MACE-MPA-0 (machine-learned potential) run on monoclinic Sn₂Sb₂Te₃Se₂ [#8] (remark: doubtful: the cell and its end members may not have kept one structure) finished: formation energy referenced to the Cm phases of Sn₂Sb₂Se₅ and Sn₂Sb₂Te₅ = 16.98 meV atom⁻¹